Calculated properties

| Compound | System | Functional | Remark | Result |
|---|---|---|---|---|
| bare W(110) | reaction HfCp(NMe2)3 → C11H22HfN3* + H* (by C-H scission; HfCp(NMe2)3 = (cyclopentadienyl)tris(dimethylamido)hafnium) at a full inhibitor layer of hexafluoroacetylacetone (enol) (bound by Hhfac → C5HO2F6* + ½ H2; 2.0 per nm²), 1.48 nm² cell, gas at 10 Pa | transition-state theory on optB88-vdW//r2SCAN+rVV10 | not checked against measurements; a product has no bond to the surface, and might desorb; with estimated vibrations | common logarithm of the rate coefficient for the reverse process (per second) at 250 °C 2.2 |
| (0001) face of ruthenium with atomic oxygen adsorbed in one of every four hcp hollows (2×2 periodicity) | reaction MoF6 → MoF5* + F*, 1.01 nm² cell, gas at 10 Pa | transition-state theory on rev-vdW-DF2//r2SCAN+rVV10 | this method missed its lab check on sticking probabilities; a structure isn't fully relaxed | common logarithm of the rate coefficient for the reverse process (per second) at 250 °C 3.6 |
| OH-terminated amorphous HfO2 (6.7 OH nm⁻²) | reaction [CH3O3S]* + HfCp(NMe2)3 → NMe2* + [CH3O3S]Hf(C5H5)(NMe2)2* (HfCp(NMe2)3 = (cyclopentadienyl)tris(dimethylamido)hafnium) at a full inhibitor layer of methanesulfonic acid (bound by MeSO3H + OH* → CH3SO3* + H2O; 4.2 per nm²), 1.19 nm² cell, gas at 10 Pa | transition-state theory on rev-vdW-DF2//r2SCAN+rVV10 | not checked against measurements; from a constrained structure, not a true saddle; in the adsorbed product the ligand only bridges to the surface; one patch of a glass that a learned potential made; other bonds change too; with estimated vibrations | common logarithm of the rate coefficient for the reverse process (per second) at 250 °C -0.5 |
| clean TiN(100) surface | reaction [C4H9S]* + MoOCl4 → Cl* + [C4H9S]MoOCl3 at a full inhibitor layer of butanethiol (bound by BuSH → C4H9S* + ½ H2; 5.6 per nm²), 1.78 nm² cell, gas at 10 Pa | transition-state theory on optB88-vdW//r2SCAN+rVV10 | not checked against measurements; from a constrained structure, not a true saddle; in the adsorbed product the ligand only bridges to the surface; other bonds change too; the products lie above the transition state; the reference layer relaxed to a lower form; the top may be a constrained point on the way into the layer; with estimated vibrations | common logarithm of the rate coefficient for the reverse process (per second) at 400 °C 5.9 |
| OH-terminated amorphous Al2O3 (7.2 OH nm⁻²) | reaction O-H* + Hf(NMe2)4 → O-Hf(NMe2)3* + HNMe2 (Hf(NMe2)4 = tetrakis(dimethylamido)hafnium) at a full inhibitor layer of acetic acid (bound by AcOH + OH* → C2H3O2* + H2O; 5.4 per nm²), 1.11 nm² cell, gas at 10 Pa | transition-state theory on ωB97M-V//r2SCAN+rVV10 | not checked against measurements; a surface atom is drawn up, over an unknown barrier; one patch of a glass that a learned potential made; the reference layer relaxed to a lower form; the slab has a lower form; with estimated vibrations | common logarithm of the rate coefficient for the reverse process (per second) at 250 °C 4.4 |
| native oxide of tungsten, modeled as amorphous WO3 with 4.1 OH per nm² | reaction [C4H9S]* + MoO2Cl2 → Cl* + [C4H9S]MoO2Cl at a full inhibitor layer of butanethiol (bound by BuSH + OH* → C4H9S* + H2O; 4.1 per nm²), less one molecule per cell,, 1.46 nm² cell, gas at 10 Pa | transition-state theory on rev-vdW-DF2//r2SCAN+rVV10 | not checked against measurements; from a constrained structure, not a true saddle; in the adsorbed product the ligand only bridges to the surface; one patch of a glass that a learned potential made; other bonds change too; with estimated vibrations | common logarithm of the rate coefficient for the reverse process (per second) at 400 °C 10.4 |
| OH/NH-covered β-Si3N4(0001), with 6.0 OH nm⁻² and 6.0 NH nm⁻² | reaction O-H* + HfCpCl3 → O-Hf(C5H5)Cl2* + HCl (HfCpCl3 = trichloro(cyclopentadienyl)hafnium), 1.50 nm² cell, gas at 10 Pa | transition-state theory on rev-vdW-DF2//r2SCAN+rVV10 | this method missed its lab check on sticking probabilities; the slab has a lower form | common logarithm of the rate coefficient for the reverse process (per second) at 250 °C 12.2; decadic logarithm of the reaction probability per incident molecule at 250 °C -6.2 |
| bare Cu(111) slab | reaction RuO4 → RuO4* (between the inhibitors) at a full inhibitor layer of 1,2,4-triazole (bound by triazole → C2H2N3* + ½ H2; 5.4 per nm²), 1.48 nm² cell, gas at 10 Pa | transition-state theory on r2SCAN+rVV10 | not checked against measurements; a structure isn't fully relaxed; from a constrained structure, not a true saddle; the inhibitors move aside, over an unknown barrier; the top may be a constrained point on the way into the layer; with estimated vibrations | common logarithm of the rate coefficient for the reverse process (per second) at 250 °C -7.7 |
| bare Mo(110) slab | reaction MoOCl4 → MoOCl3* + Cl* at a full inhibitor layer of pyridine (bound by pyridine → C5H4N* + ½ H2; 4.6 per nm²), less one molecule per cell,, 1.54 nm² cell, gas at 10 Pa | transition-state theory on optB88-vdW//r2SCAN+rVV10 | not checked against measurements; from a constrained structure, not a true saddle; the inhibitors move aside, over an unknown barrier; with estimated vibrations | common logarithm of the rate coefficient for the reverse process (per second) at 400 °C 12.0; decadic logarithm of the reaction probability per incident molecule at 400 °C 0.0 |
| bare cubic TaN(100), distorted | reaction Ru(dmpd)2 → C14H21Ru* + H* (by C-H scission, on the surface's metal atoms; Ru(dmpd)2 = bis(2,4-dimethylpentadienyl)ruthenium), 1.54 nm² cell, gas at 10 Pa | transition-state theory on rev-vdW-DF2//r2SCAN+rVV10 | this method missed its lab check on sticking probabilities; its electronic state is in doubt; other bonds change too; the ideal slab's distortion is peculiar to this cell | common logarithm of the rate coefficient for the reverse process (per second) at 250 °C 5.0; decadic logarithm of the reaction probability per incident molecule at 250 °C 0.0 |
| OH-terminated amorphous Ta2O5 (4.7 OH nm⁻²) | reaction pyridine → C5H5N(H)* (in which the surface's O-H bond parts, with what it took from the surface in brackets), 1.27 nm² cell, gas at 10 Pa | transition-state theory on rev-vdW-DF2//r2SCAN+rVV10 | this method missed its lab check on sticking probabilities; from a constrained structure, not a true saddle; one patch of a glass that a learned potential made; the product isn't quite the equation's; the slab has a lower form; with estimated vibrations | common logarithm of the rate coefficient for the reverse process (per second) at 250 °C 12.3 |